Task: estimate the SevenNet-0 (machine-learned potential) result for BaPb$_3$O$_4$ [#107] (-0.75% uniaxial strain along [100]).
Answer: E$_{strain}$ 0.308 meV per atom and longitudinal stress in uniaxial tension (+) or compression (−) -0.617 GPa

Task: estimate the DFT-PBEsol result for ordered In$_{0.6}$Ga$_{0.4}$As [#160] (-1.5% biaxial strain in the (0001) plane).
Answer: E$_{strain}$ 4.617 meV per atom and average in-plane stress (tensile positive) -1.939 GPa

Q: What does GFN1-xTB (tight binding) give for Ga$_2$AlP$_2$As [#119] (-0.75% biaxial strain in the (001) plane)?
A: The E$_{strain}$ is 0.798 meV per atom and the average in-plane stress (tensile positive) is -0.765 GPa.

Task: estimate the DFT-HSE06 result for white tin (elemental tin) (-1.2% uniaxial strain along [100]) (remark: doubtful).
Answer: E$_{strain}$ 1.090 meV per atom

Task: estimate the GFN1-xTB (tight binding) result for Ti (titanium) [#191] (-1.2% uniaxial strain along [1-100]).
Answer: E$_{strain}$ 0.960 meV per atom and longitudinal stress in uniaxial tension (+) or compression (−) -2.030 GPa

Task: estimate the DFT-r2SCAN result for Al$_6$P$_5$As [#115] (-0.8% uniaxial strain along [001]).
Answer: E$_{strain}$ 0.379 meV per atom and longitudinal stress in uniaxial tension (+) or compression (−) -0.718 GPa

Task: estimate the r2SCAN+D3(BJ)-ATM result for Sn$_3$Si$_5$GeC$_3$ [#8] (-1.5% biaxial strain in the (001) plane).
Answer: E$_{strain}$ 6.731 meV per atom and average in-plane stress (tensile positive) -4.078 GPa

Task: estimate the optB88-vdW result for orthorhombic bismuth metasilicate [#36] (-3% uniaxial strain along [100], other dimensions held).
Answer: E$_{strain}$ 5.625 meV per atom and longitudinal stress in uniaxial tension (+) or compression (−) -4.066 GPa

Task: estimate the MACE-MPA-0 (machine-learned potential) result for NiAg$_5$ [#65] (+1.5% biaxial strain in the (001) plane, other dimensions held).
Answer: E$_{strain}$ 4.309 meV per atom and average in-plane stress (tensile positive) 2.611 GPa

Q: What does r2SCAN+D4 give for antifluorite magnesium methanide (-1.5% biaxial strain in the (001) plane)?
A: The E$_{strain}$ is 5.765 meV per atom and the average in-plane stress (tensile positive) is -4.818 GPa.

Q: What does DFT-r2SCAN give for η-AuSn4 [Ccce] (-1.6% biaxial strain in the (010) plane) (remark: doubtful)?
A: The E$_{strain}$ is 4.164 meV per atom.

Task: estimate the r2SCAN+D3(BJ) result for ZrS$_2$ (zirconium disulphide) [#166] (-1% biaxial strain in the (0001) plane).
Answer: E$_{strain}$ 2.542 meV per atom and average in-plane stress (tensile positive) -1.723 GPa

Q: What does r2SCAN+SOC give for SrBi$_2$O$_6$ [#162] (+4.5% biaxial strain in the (10-10) plane)?
A: The E$_{strain}$ is 23.32 meV per atom and the average in-plane stress (tensile positive) is 4.957 GPa.

Task: estimate the TM result for hexagonal barium dibromide [#189] (+3% uniaxial strain along [1-100]).
Answer: E$_{strain}$ 3.142 meV per atom and longitudinal stress in uniaxial tension (+) or compression (−) 1.028 GPa

Task: estimate the DFT-PBEsol result for cotunnite HfO2 [Pnma] (-2.4% biaxial strain in the (001) plane).
Answer: E$_{strain}$ 16.83 meV per atom and average in-plane stress (tensile positive) -11.93 GPa

Q: What does r2SCAN-L give for α-cristobalite silicon(IV) oxide (+1% uniaxial strain along [001])?
A: The E$_{strain}$ is -0.244 meV per atom and the longitudinal stress in uniaxial tension (+) or compression (−) is 0.455 GPa.